First-principles data

wurtzite boron nitride
functional: HSE06@PBE
calculated band gap: 6.6 eV
experiment: BN (phase not stated): band gap 6.4 eV (300 K, indirect)

PbSnSTe [R3m], (11-20) surface, 6.5 Å film
functional: HSE06
calculated band gap: 0.7 eV